DFT results

* KAu3In4 (P4/mmm): r2SCAN DOS at the Fermi level (SOC included) 0.40 per eV per atom
* C5H9CuNO5 (P-1): r2SCAN+rVV10 Vzz(N) -7.08 ×10²¹ V/m², η of the EFG at N 0.10, magnitude of the N quadrupole coupling constant 3.50 MHz, highest nuclear quadrupole resonance frequency of nitrogen 2.72 MHz, Vzz(Cu) -17.1 ×10²¹ V/m², η of the EFG at Cu 0.01